{"formula": "N2 Th2 Y1 (0001)", "sg": "P-3m1", "xc": "r2SCAN", "E_surf [J/m^2]": 0.94}
{"formula": "Al3 V1 Zr2 (102)", "sg": "P4/mmm", "xc": "r2SCAN", "E_surf [J/m^2]": 1.78}
{"formula": "As1 K1 (102)", "sg": "P212121", "xc": "r2SCAN+rVV10", "E_surf [J/m^2]": 0.35}
{"formula": "Os1 Rh1 Y2 (111)", "sg": "Fm-3m", "xc": "r2SCAN", "E_surf [J/m^2]": 1.69}
{"formula": "Ir6Pt2B8IBr2", "sg": "P-1", "case": "(001) surface", "xc": "r2SCAN", "E_surf [J/m^2]": 0.02}
{"formula": "Ac2MgGeO6", "sg": "Cmc21", "case": "(110) surface", "xc": "r2SCAN", "E_surf [J/m^2]": 0.75}
{"formula": "Al1 Mg13 Se7 Te7 (01-12)", "sg": "R3", "xc": "r2SCAN", "E_surf [J/m^2]": 0.47}
{"formula": "Cu1 La3 O6 (001)", "sg": "P2/m", "xc": "r2SCAN+U+rVV10", "E_surf [J/m^2]": 1.19}
{"formula": "Cu3 Rb1 Te2 (0001)", "sg": "P-3m1", "xc": "r2SCAN", "E_surf [J/m^2]": 0.21}
{"formula": "C1 F6 O2 Te1 (11-20)", "sg": "R-3", "xc": "r2SCAN+rVV10", "E_surf [J/m^2]": 0.09}
{"formula": "Ru6 Ta1 V3 (31-1)", "sg": "P21/m", "xc": "r2SCAN", "E_surf [J/m^2]": 2.68}
{"formula": "Cu1 Ni1 Zn2 (211)", "sg": "Fm-3m", "case": "ISPIN = 1", "xc": "r2SCAN", "E_surf [J/m^2]": 1.66}